{"compound": "ordered W0.5Mo0.5S2", "system": "sheet, uniaxially strained in-plane by -0.75%, normal to a shortest lattice vector", "method": "HSE06@PBE", "electron affinity (EA) [eV]": 3.56}
{"compound": "HfPtS2Se2", "system": "sheet", "method": "PBE", "electron affinity (EA) [eV]": 4.95}